First-principles data

crystal  space group  functional  refractive index in the long-wavelength limit  high-frequency relative permittivity  RI at 589 nm  birefringence Δn at long wavelengths  optical birefringence at 589 nm  Vd
TlTiSbO₆  P312  r²SCAN shifted to the HSE06 gap  2.21  4.90  2.31  0.084  0.081  17